Simulation summary

compound & symmetry & system & functional & nearest-neighbour distance of Ca in the bulk, charge state +2 [Å] & Löwdin charge of Ca in the bulk, charge state +2 [e] \\
\hline
Si & No. 227 & Ca_i at the core of the undissociated screw dislocation, Burgers vector 1/2⟨110⟩, line along ⟨110⟩, core structure: glide set, reconstructed with a double period, one defect per 15.4 Å of line & DFT-r2SCAN & 2.58 & 1.78 \\